Computed values

| Formula | Symmetry | Functional | Mixing energy relative to PbSn2ZnS4 and PbSn2ZnSe4 in the Cm structure [meV atom⁻¹] |
|---|---|---|---|
| triclinic PbSn2ZnSe2S2 | P1 | PBEsol | 6.339 |